First-principles data

| compound | system | method | result |
|---|---|---|---|
| antipolar orthorhombic (Pbca) HfO2 with Y on 6.25% of the cation sites and Nb on 6.25% of the cation sites | clamped to the polar phase's (001) plane at -2% biaxial strain, in its own lowest orientation, one quasi-random Hf28Y2Nb2O64 cell | r2SCAN+rVV10 | effective CN of Y 6.8; mean bond length around Y 2.260 angstrom; effective CN of Hf 6.8; mean bond length around Hf 2.134 angstrom; effective CN of Nb 6.7; mean bond length around Nb 2.052 angstrom |
| antipolar orthorhombic (Pbca) ZrO₂ co-doped with 12.5 cat.% Y and 6.25 cat.% W | zero stress, one Zr₂₆Y₄W₂O₆₄ special quasirandom structure (SQS) | r2SCAN+rVV10 | effective CN of Y 6.9; mean bond length around Y 2.269 angstrom; effective CN of Zr 6.7; mean bond length around Zr 2.147 angstrom; effective CN of W 6.1; mean bond length around W 1.960 angstrom |
| antipolar Pbca-HfO₂ with 6.25% of the host cations replaced by yttrium and 1.56% of the oxygen sites left vacant to compensate | lattice-matched to the polar phase's (001) plane under -2% biaxial strain, own minimum-energy orientation, cation disorder from a single Hf₃₀Y₂O₆₃ SQS | r2SCAN+rVV10 | effective CN of Y 6.9; mean bond length around Y 2.284 angstrom; effective CN of Hf 6.6; mean bond length around Hf 2.126 angstrom; effective CN of O 3.4; mean bond length around O 2.131 angstrom |